Calculated properties

compound; space group; functional; elastic constant C44 [GPa]; Poisson's ratio (Hill average); longitudinal speed of sound in a polycrystal [km/s]; transverse speed of sound in a polycrystal [km/s]; elastic Debye temperature [K]
rhombohedral HgCuTa₂O₆; R32; MACE-MPA-0 (machine-learned potential); 44.46; 0.334; 4.568; 2.279; 329.5
TaAs; I41md; r²SCAN; 94.54; 0.273; 5.123; 2.863; 366.0